Simulation summary

Boltzmann equation in r2SCAN+rVV10 predicts that Cu2AlBS4 (I-4, No. 82) (temperature: 100) has a mean κ_lat at T = 100 K obtained by solving the phonon Boltzmann equation with r2SCAN force constants of 35.35 W/m·K, a r2SCAN BTE phonon thermal conductivity κ_ph in the direction of poorest heat conduction at 100 K of 33.42 W/m·K, an anisotropy factor κ_lat(max)/κ_lat(min) at T = 100 K from the BTE with the r2SCAN meta-GGA of 1.17, a mean relative phonon linewidth at 100 K (BTE, r2SCAN) of 0.47 % and an off-diagonal share of the lattice thermal conductivity at 100 K from r2SCAN Boltzmann transport of 0.07 %. Boltzmann equation in r2SCAN predicts that Sr(N3)2 (Fddd) (temperature: 100) has a mean κ_lat at T = 100 K obtained by solving the phonon Boltzmann equation with r2SCAN force constants of 6.94 W/m·K, a r2SCAN BTE phonon thermal conductivity κ_ph in the direction of poorest heat conduction at 100 K of 5.72 W/m·K, an anisotropy factor κ_lat(max)/κ_lat(min) at T = 100 K from the BTE with the r2SCAN meta-GGA of 1.45, a mean relative phonon linewidth at 100 K (BTE, r2SCAN) of 1.21 % and an off-diagonal share of the lattice thermal conductivity at 100 K from r2SCAN Boltzmann transport of 2.48 %. Boltzmann equation in r2SCAN+rVV10 predicts that orthorhombic perovskite barium hafnium sulfide (temperature: 100) has a mean κ_lat at T = 100 K obtained by solving the phonon Boltzmann equation with r2SCAN force constants of 5.46 W/m·K, a r2SCAN BTE phonon thermal conductivity κ_ph in the direction of poorest heat conduction at 100 K of 4.94 W/m·K, an anisotropy factor κ_lat(max)/κ_lat(min) at T = 100 K from the BTE with the r2SCAN meta-GGA of 1.17, a mean relative phonon linewidth at 100 K (BTE, r2SCAN) of 1.07 % and an off-diagonal share of the lattice thermal conductivity at 100 K from r2SCAN Boltzmann transport of 3.46 %.